Computed values

Q: What does r²SCAN give for AgZnPdF6 (space group C2/c, #15)?
A: The 1D u_rms(Ag) at 0 K is 0.045 Å, the 1D u_rms(Zn) at 0 K is 0.047 Å, the 1D u_rms(Pd) at 0 K is 0.039 Å and the 1D u_rms(F) at 0 K is 0.069 Å.

Q: What does r²SCAN give for ScFe6Sn6 (space group P6/mmm, #191)?
A: The 1D u_rms(Sc) at 0 K is 0.050 Å, the 1D u_rms(Fe) at 0 K is 0.042 Å and the 1D u_rms(Sn) at 0 K is 0.035 Å.

Q: What does r²SCAN give for NaAgZr2F11 (space group P-1)?
A: The 1D u_rms(Na) at 0 K is 0.075 Å, the 1D u_rms(Ag) at 0 K is 0.039 Å, the 1D u_rms(Zr) at 0 K is 0.037 Å and the 1D u_rms(F) at 0 K is 0.074 Å.

Q: What does r²SCAN give for Sr2NdTaO6 (space group P21/c, #14)?
A: The 1D u_rms(Sr) at 0 K is 0.042 Å, the 1D u_rms(Nd) at 0 K is 0.032 Å, the 1D u_rms(Ta) at 0 K is 0.027 Å and the 1D u_rms(O) at 0 K is 0.061 Å.

Task: estimate the r²SCAN result for Sr6YSc(BO3)6 (space group R-3, #148).
Answer: 1D u_rms(Sr) at 0 K 0.041 Å, 1D u_rms(Y) at 0 K 0.036 Å, 1D u_rms(Sc) at 0 K 0.040 Å, 1D u_rms(B) at 0 K 0.053 Å and 1D u_rms(O) at 0 K 0.060 Å

Q: What does r²SCAN give for Cr4GeS8 (space group F-43m, #216)?
A: The 1D u_rms(Cr) at 0 K is 0.043 Å, the 1D u_rms(Ge) at 0 K is 0.039 Å and the 1D u_rms(S) at 0 K is 0.048 Å.

Q: What does r²SCAN give for Pd3Si (space group Pnma, #62)?
A: The 1D u_rms(Pd) at 0 K is 0.037 Å and the 1D u_rms(Si) at 0 K is 0.048 Å.

Task: estimate the r2SCAN+U result for Ca3CoIrO6 (space group C2/c, #15).
Answer: 1D u_rms(Ca) at 0 K 0.047 Å, 1D u_rms(Co) at 0 K 0.046 Å, 1D u_rms(Ir) at 0 K 0.026 Å and 1D u_rms(O) at 0 K 0.059 Å

Task: estimate the r2SCAN+U result for FeSiP3O11 (space group R-3c, #167).
Answer: 1D u_rms(Fe) at 0 K 0.040 Å, 1D u_rms(Si) at 0 K 0.042 Å, 1D u_rms(P) at 0 K 0.041 Å and 1D u_rms(O) at 0 K 0.059 Å

Q: What does r²SCAN give for LuCuO3 (space group Pnma, #62)?
A: The 1D u_rms(Lu) at 0 K is 0.030 Å, the 1D u_rms(Cu) at 0 K is 0.036 Å and the 1D u_rms(O) at 0 K is 0.053 Å.

Task: estimate the r²SCAN result for MgAlB14 (space group Imma).
Answer: 1D u_rms(Mg) at 0 K 0.067 Å, 1D u_rms(Al) at 0 K 0.048 Å and 1D u_rms(B) at 0 K 0.051 Å

Q: What does r²SCAN give for Na3Ca2TaO6 (space group Fddd, #70)?
A: The 1D u_rms(Na) at 0 K is 0.064 Å, the 1D u_rms(Ca) at 0 K is 0.044 Å, the 1D u_rms(Ta) at 0 K is 0.027 Å and the 1D u_rms(O) at 0 K is 0.054 Å.

Q: What does r²SCAN give for Ba6PtTi5O18 (space group P3m1)?
A: The 1D u_rms(Ba) at 0 K is 0.036 Å, the 1D u_rms(Pt) at 0 K is 0.025 Å, the 1D u_rms(Ti) at 0 K is 0.039 Å and the 1D u_rms(O) at 0 K is 0.057 Å.

Q: What does r²SCAN give for LaMgSi2 (space group I41/amd, #141)?
A: The 1D u_rms(La) at 0 K is 0.035 Å, the 1D u_rms(Mg) at 0 K is 0.059 Å and the 1D u_rms(Si) at 0 K is 0.052 Å.

Task: estimate the r²SCAN result for ferroelectric orthorhombic zirconia.
Answer: 1D u_rms(Zr) at 0 K 0.032 Å and 1D u_rms(O) at 0 K 0.053 Å

Q: What does r²SCAN give for Cu2MgGeSe4 (space group I-42m, #121)?
A: The 1D u_rms(Cu) at 0 K is 0.054 Å, the 1D u_rms(Mg) at 0 K is 0.062 Å, the 1D u_rms(Ge) at 0 K is 0.042 Å and the 1D u_rms(Se) at 0 K is 0.044 Å.

Task: estimate the r2SCAN+rVV10 result for Na3DyCl6 (space group P21/c, #14).
Answer: 1D u_rms(Na) at 0 K 0.081 Å, 1D u_rms(Dy) at 0 K 0.040 Å and 1D u_rms(Cl) at 0 K 0.067 Å

Q: What does r²SCAN give for lanarkite (monobasic lead sulfate)?
A: The 1D u_rms(Pb) at 0 K is 0.038 Å, the 1D u_rms(S) at 0 K is 0.048 Å and the 1D u_rms(O) at 0 K is 0.072 Å.

Task: estimate the r²SCAN result for CaMg2S3 (space group P-3m1, #164).
Answer: 1D u_rms(Ca) at 0 K 0.049 Å, 1D u_rms(Mg) at 0 K 0.060 Å and 1D u_rms(S) at 0 K 0.051 Å

Task: estimate the r²SCAN result for IrBiP (space group P21/c, #14).
Answer: 1D u_rms(Ir) at 0 K 0.026 Å, 1D u_rms(Bi) at 0 K 0.028 Å and 1D u_rms(P) at 0 K 0.042 Å

Task: estimate the r²SCAN result for NbNiB2 (space group Pnma, #62).
Answer: 1D u_rms(Nb) at 0 K 0.031 Å, 1D u_rms(Ni) at 0 K 0.036 Å and 1D u_rms(B) at 0 K 0.054 Å

Q: What does r²SCAN give for rock-salt barium oxide?
A: The 1D u_rms(Ba) at 0 K is 0.039 Å and the 1D u_rms(O) at 0 K is 0.073 Å.

Q: What does r²SCAN give for PbZrS3 (space group Pnma, #62)?
A: The 1D u_rms(Pb) at 0 K is 0.044 Å, the 1D u_rms(Zr) at 0 K is 0.042 Å and the 1D u_rms(S) at 0 K is 0.053 Å.

Task: estimate the r²SCAN result for type-I clathrate silicon.
Answer: 1D u_rms(Si) at 0 K 0.049 Å